We ran DFT-HSE06 on Li2MnN (P6/mmm) and found that its calculated band gap is 0.00 eV.
We ran DFT-r2SCAN on Zr7Ni2As8 (Pm) and found that its shear modulus is 60 GPa and its Young's modulus is 151 GPa.
When Mg4VO5 (I4/m) is calculated with r2SCAN+U, the shear modulus is 129 GPa and the Young's modulus is 309 GPa.
We ran DFT-r2SCAN on MgReB4 (Pbam) and found that its density is 7.33 g/cm³, its energy above competing phases is 98 meV/atom, its cohesive energy is 5.89 eV/atom and its states at Fermi level is 0.26 per eV per atom.
We ran DFT-r2SCAN on In5As3P2 (Cmc21) and found that its bulk modulus is 62 GPa.
We ran r2SCAN+rVV10 on Ba2OTe (P4/nmm) and found that its shear modulus is 18 GPa and its Young's modulus is 47 GPa.
We ran HSEsol on SbAs3O9 (P21/c) and found that its calculated band gap is 4.26 eV.
When Ba26MgO27 (R3m) is calculated with r2SCAN0, the volume is 20.9 Å³/atom.
When LiAl2SbTe2 (Cmc21) is calculated with derived from HSE06, and from the study of doping limits (r2SCAN+rVV10, against HSE06's band edges), the span between the two doping limits is 1.39 eV.
When Cs2BeTiS4 (Fddd) is calculated with DFT-r2SCAN, the energy above competing phases is -11 meV/atom.
We ran DFT-HSE06 on EuZrSi2O7 (C2) and found that its calculated band gap is 2.30 eV.
When BaNiC2 (P4/mmm) (no spin) is calculated with DFT-r2SCAN, the energy of formation is -0.12 eV/atom.
We ran DFT-r2SCAN on the (11-20) surface of In6W2TeO18 (P321) and found that its surface energy is 1.25 J/m2.
We ran DFT-r2SCAN on NiCu2Au5 (P4/mmm) and found that its net moment is 0.00 μB/atom.
When Ni16Ge15Te (Pm) is calculated with DFT-r2SCAN, the net moment is 0.00 μB/atom.
We ran DFT-r2SCAN on SrTa2O4 (Pmmn) and found that its energy of formation is -2.86 eV/atom.